Simulation summary

Q: What does HSE06 give for BaSrRu2Te2O12 in C2?
A: The mean distance from Sr to its 6 nearest neighbours is 2.616 Å and the mean distance from Ba to its 6 nearest neighbours is 2.655 Å.

Q: What does HSE06 give for Sr6SeTe5 in C2/m?
A: The mean distance from Sr to its 6 nearest neighbours is 3.315 Å.

Q: What does r²SCAN give for SrAgO2 in C2/m?
A: The mean distance from Sr to its 6 nearest neighbours is 2.549 Å.

Q: What does r²SCAN give for SrCa3Ru2Ga2 in Cm?
A: The mean distance from Sr to its 6 nearest neighbours is 3.222 Å and the mean distance from Ca to its 6 nearest neighbours is 3.103 Å.

Q: What does HSE06 give for Sr2CaSe3 in Cmcm?
A: The mean distance from Sr to its 6 nearest neighbours is 3.117 Å.

Task: estimate the HSE06 result for BaSr3Sn2Te6 in P1.
Answer: mean distance from Sr to its 6 nearest neighbours 3.357 Å

Q: What does r²SCAN give for Sr3Ca3HfO8 in C2/m?
A: The mean distance from Sr to its 6 nearest neighbours is 2.502 Å and the mean distance from Ca to its 6 nearest neighbours is 2.466 Å.

Task: estimate the r²SCAN result for SrCa5Ir2O12 in P1.
Answer: mean distance from Sr to its 6 nearest neighbours 2.453 Å